DFT results

Calculations on W substituting for Al at the Σ7 (321)[-111] symmetric tilt grain boundary in CsCl-type RuAl (one solute atom per 1.00 nm²) with RPBE (remark: not checked against measurements) yield a solute-induced change in the work of separation per solute atom in the Rice-Wang model, lowest-energy site on either fracture surface (negative = embrittling) of -0.18 eV.
Calculations on the reaction TaNI3* → TaNI2* + I* on N-terminated ε-TaN(10-11) with harmonic transition-state theory on optB88-vdW//rev-vdW-DF2 (remark: the same calculation in rev-vdW-DF2 missed its lab check on barriers; the saddle has no imaginary mode on a rigid slab) yield a log10 k_f(200 °C) in s⁻¹ of 12.2, a log10 k_f(300 °C) in s⁻¹ of 12.2, a log10 k_f(400 °C) in s⁻¹ of 12.2 and a log10 k_b (s⁻¹ per site, unit coverages) at 300 °C of 6.7.
Calculations on the fcc Cu Σ17(410)[001] STGB with a solute Ta atom (0.79 nm² per solute atom) with r²SCAN (remark: only its sign was checked against measurements) yield a ΔW_sep per solute atom (Rice-Wang), as-cleaved solute site, negative for embrittlement of 1.65 eV and a W_sep(segregated) − W_sep(clean), as-cleaved solute position of 0.33 J/m2.
Calculations on iron atom replacing platinum in a free-standing 1T-PtS₂ monolayer with r²SCAN+rVV10 yield a stable charge state at midgap Fermi level of 0.00 e.
With RPBE on r²SCAN geometries, we obtain for vacancy-mediated migration of bismuth in trigonal Ta₂C (P3̄m1) (on the Ta sublattice, in a pair with one Ta vacancy) (remark: the same calculation in r2SCAN missed its lab check) a Q at fixed vacancy concentration of 2.65 eV.
With r²SCAN, we obtain for Ge solute at the Σ13 (314̄0)/[0001] symmetrical tilt grain boundary of hcp Ru (energetically preferred site, 0.83 nm² of boundary area per solute atom) a shortest Ge-Ru distance from the solute of 2.41 Å, a net atomic charge of the Ge solute (Bader) of 0.18 e and a site volume of the Ge solute from Voronoi tessellation of 13.8 Å^3.
With r²SCAN, we obtain for a Ga atom (with a share of the trapped electrons; neighbours O at 1.86, 1.90 and 1.98 Å; nearest metal Ga at 2.48 Å; 3.52 Å from the defect) at interstitial H (charge -1; as a hydroxyl; nearest metals Ga at 2.4 Å, Ga at 2.5 Å, In at 2.6 Å, Ga at 3.0 Å and Ga at 3.1 Å) in amorphous In-Ga-O with In:Ga = 1:5 (remark: a learned potential made the glass; metals trap two of the electrons, and in HSE06 such forms are almost never as stable as charge +1) a defect-induced increase in the s-electron population of the atom's sphere of 0.08.
Calculations on an arsenic-on-gallium substitution in cubic ordered Ga₀.₇₅Al₀.₂₅P (P4̄3m) (ordered compound, μ_i set to the pure elements) with rev-vdW-DF2 with HSE06 band edges (remark: not checked against measurements) yield an energy of defect formation with the Fermi level at the gap centre of 2.44 eV and a most stable charge state with the Fermi level at midgap of 0.00 e.
With r²SCAN+rVV10, we obtain for a Cl atom (in ClH2Si; bonded to Si, and to La of the surface) of reacted SiH2Cl2 (split into ClH2Si (on La and O) and Cl (on La)) on pristine (0001) facet of hexagonal-phase La₂O₃ (coverage = 0.83/nm2) (remark: other products may be lower) a Cl–Si bond length of 2.11 Å, an adsorbate–surface Cl–La bond length of 3.21 Å and a height above the topmost non-hydrogen atom of the adsorbate-free surface of 2.6 Å.
Calculations on the reaction NH2* + O* → NH* + OH* on Si-terminated Mo5Si3(110) with r²SCAN+rVV10//rev-vdW-DF2 (remark: not checked against measurements) yield a reaction energy at infinite separation of the adsorbed species of 0.52 eV.
With LAK on r²SCAN geometries, we obtain for an O atom (bonded to 3 In and 1 Zn; 2.71 Å from the defect) at an O vacancy (charge +2; the missing O was bonded to 2 In and 2 Zn; nearest metals Zn at 2.1 Å, In at 2.4 Å, Zn at 2.5 Å, In at 2.7 Å and In at 3.2 Å) in amorphous In-Zn-O with In:Zn = 2:1 (remark: such values missed their lab check; a learned potential made the glass; the sign means little, as η is near 1) an oxygen-17 quadrupolar coupling C_Q of 2.48 MHz.
With r²SCAN ΔSCF on r²SCAN+rVV10 geometries, we obtain for a surface Rh atom (bonded to 9 Rh, and to O of the adsorbate; level with the adsorbate-free surface's top heavy atom; one of 3 alike) beside the adsorbed product of the step Cu(acac)2 → Cu(acac)* + acac* on pristine Rh(111) (coverage = 1.01/nm2) (remark: its lab check passed, but had no case like this; the product may have lower forms) an E_B(Rh 3d5/2) (E_F = 0, calibrated to one experimental line) of 307.05 eV, a rhodium 3d5/2 core-electron binding energy shift (ΔCEBE) from the same level in the substrate of -0.17 eV, a Rh 3d5/2 CLS in the initial-state approximation, relative to the substrate peak of -0.27 eV and a final-state relaxation term in BE(Rh 3d5/2) − BE(substrate Rh 3d5/2) of 0.10 eV.
With HSE06 ΔSCF, we obtain for a Si atom (bonded to 1 P at 2.34 Å and 3 Si at 2.35 to 2.40 Å; bonded to the added P; 0.8 Å into the Si from the interface) at a Si dangling bond (backed by two O and one Si) with P in place of the Si (charge 0; 1.5 Å into the amorphous SiO2 from the interface) in a stack of SiO₂/Si(110) interface (remark: atoms' shifts narrowly missed their lab check; one small model of the interface; the frozen core made Si's shifts 12% too large in test molecules) a Si 2p binding energy shift with respect to the same atom without the defect of 0.07 eV.
Calculations on a complex of a cadmium-on-gallium substitution and a zinc-on-gallium substitution in wurtzite GaN (P6₃mc) (total magnetization (μB): 1 for q = -1, 0 for q = -2, metastable minimum for q = -2) with r²SCAN + one-dimensional multiphonon theory with HSE06 coupling (remark: the pair isn't bound at some charges; from an extrapolated curve; other routes probably dominate; such values missed their lab check badly, and real capture can be far faster) yield a σ_p (direct multiphonon, 300 K, q = -2) of 1e-15 cm².
Calculations on AlAs:Zn (F-43m, [Zn] = 1.4×10²¹ cm⁻³, 6.25% of the Al sublattice) (periodically repeated neutral dopants, lattice constants fixed at the undoped r2SCAN values, no SOC) with TASK on r²SCAN geometries (remark: the same calculation in HSE06 missed its lab check) yield a theoretical band-gap change ΔE_g for jellium hole doping of the pure host to the same carrier concentration of 0.056 eV, a hole optical mass in the jellium-doped pure host at equal carrier density of 0.579 mₑ and an unscreened intraband plasma energy ħω_p of the undoped host cell charged with an equal number of holes in jellium of 1.80 eV.
Calculations on O_Sb substitutional defect at a 90° Shockley partial with Sb core in cubic GaSb (F4̄3m) (Burgers vector 1/6⟨112⟩, line along ⟨110⟩, glide plane (111), core structure: glide set, with the double-period reconstruction, one defect per 17.3 Å of line) with HSE06 on r²SCAN geometries (remark: the same calculation in r2SCAN missed its lab check in Si; includes the potential of a charged line, which depends on the cell; an electronic state is unsure) yield a binding energy to the dislocation (positive = attractive) at a Fermi level 0.1 eV above the VBM of 1.37 eV and a binding energy to the dislocation (positive = attractive) at a Fermi level 0.58 eV above the VBM of 1.99 eV.
Calculations on a C atom (bonded to N and 3 C; C-N 1.49 Å, C-C 1.53 to 1.54 Å) of intact adsorbed W(NtBu)2(NMe2)2 on bare TiSi₂ (001) substrate (C54 phase) (coverage = 0.64/nm2) with PBEsol ΔSCF on r²SCAN+rVV10 geometries (remark: not checked against measurements; the thin slab distorts; the surface is metastable, as it has a lower form; partly dissociated, with a bond stretched by over 18%; a bond of the surface opens) yield a core-level C 1s binding-energy shift (relative to C bonded to N and 3 C in gaseous W(NtBu)2(NMe2)2, after adding the adsorbate-free surface's work function) of -1.55 eV.
With r²SCAN, we obtain for an extra Ir atom in amorphous La2Si2O7 (charge +1, mean over cells) (remark: a learned potential made the glass) a q_Bader(Ir) at the migration saddle of 0.43 e, a total magnetic moment at the transition state of migration of 0.0 Bohr magnetons, a distance from Ir to its nearest atom at the transition state of migration of 1.92 Å and a strain energy of the glass at the transition state of migration of 3.25 eV.
Calculations on the antimony recoil atom in Sb₂Te₃ (tetradymite structure, PKA bonded to 6 Te, 140-atom supercell at 0 K, r2SCAN+rVV10 lattice, recoil about 3° off a bond axis, pointing away from that neighbour, 3° from the nearest bond direction, 127° from the c axis, impact parameter 0.2 Å with the Te atom 3.2 Å ahead) with r²SCAN molecular dynamics (remark: not checked against measurements; from the kinematics of one head-on collision with a free atom) yield a threshold H ion energy for any lasting displacement damage of 663 eV, a threshold He ion energy for any lasting displacement damage of 175 eV, a threshold B ion energy for any lasting displacement damage of 72.1 eV, a threshold F ion energy for any lasting displacement damage of 46.3 eV, a threshold Ar ion energy for any lasting displacement damage of 29.0 eV and a threshold As ion energy for any lasting displacement damage of 22.9 eV.
With HSE06, we obtain for a complex of a carbon-on-aluminum substitution and an yttrium-on-aluminum substitution in corundum (Al₂O₃) (most favourable atomic arrangement for each defect charge) (remark: not checked against measurements) a shift of the defect formation energy on -1.5% hydrostatic volume change, q = -1, Fermi level pinned at the valence band maximum of 368 meV, a shift of the defect formation energy on +1.5% hydrostatic volume change, q = -1, Fermi level pinned at the valence band maximum of -372 meV, an E_form(ε_biax = -2%) − E_form(ε_biax = 0), (001) plane, q = -1, E_F = E_V of 484 meV, an E_form(ε_biax = +2%) − E_form(ε_biax = 0), (001) plane, q = -1, E_F = E_V of -780 meV, a formation enthalpy change of the defect in charge state -1 with uniaxial loading along [100] to -1% strain, preferred orientation, Fermi energy at the valence-band edge of 27 meV and a formation enthalpy change of the defect in charge state -1 with uniaxial loading along [100] to +1% strain, preferred orientation, Fermi energy at the valence-band edge of -184 meV.
Calculations on Cu on C's site in 3C-SiC (F-43m) (neutral, 3 unpaired electrons) with PBEsol (partly with r²SCAN force constants) + T-matrix and Boltzmann transport (remark: the same calculation in r2SCAN missed its lab check; leaves out scattering by the defect's spin or reorientation; may not be converged in the phonon mesh; from a small supercell, whose images affect the defect strongly) yield a concentration of defects at which the phonon thermal conductivity at 300 K falls by 10% of 2.2e+18 per cm³ and a concentration of defects at which the phonon thermal conductivity at 300 K falls by 50% of 5e+19 per cm³.
Calculations on an unsupported (011) nanosheet comprising 8 cationic layers of orthorhombic Pca21-Hf₀.₅Zr₀.₅O₂ (polar axis along c, alternating Hf and Zr planes, 3 HCl adsorbed per 37 Å² surface cell on each side) with one-shot HSE06 on r²SCAN+rVV10 orbitals and geometries (remark: not checked against measurements; includes the effect of the field from its faces' net charge; it may have no barrier to the lower form; only metastable) yield a surface excess energy per unit area relative to the parent crystal and gaseous HCl at 0 K, averaged over both sides of -0.009 J/m2 and an energy with respect to the bulk monoclinic (P21/c) phase and isolated HCl at 0 K of 63.4 meV per cation.
Calculations on the reaction AlBr* + H* → Al* + HBr* on Al-terminated D023-ZrAl3(110) with r²SCAN+rVV10//rev-vdW-DF2 (remark: this method puts whole depositions too far uphill) yield a reaction energy at infinite separation of the adsorbed species of 1.73 eV.
Calculations on a C atom (in C5H5Mg; bonded to H, 2 C and Mg; one of 5 alike) of the adsorbed product of the step O-H* + MgCp2 → O-Mg(C5H5)* + CpH on hydroxylated bixbyite In2O3(111), with 3.4 bridging OH per nm² (coverage 0.56 per nm²) with r²SCAN ΔSCF on r²SCAN+rVV10 geometries (remark: not checked against measurements; the product may have lower forms) yield a ΔE_B(C 1s) relative to C bound to H, 2 C and Mg in the free Mg(C5H5)2 molecule of -1.45 eV, an initial-state component of the C 1s core-level binding energy shift, referenced to C bonded to H, 2 C and Mg in isolated gas-phase MgCp2 of -0.69 eV and a final-state (screening) contribution to the C 1s binding-energy shift relative to C bonded to H, 2 C and Mg in gaseous MgCp2 of -0.76 eV.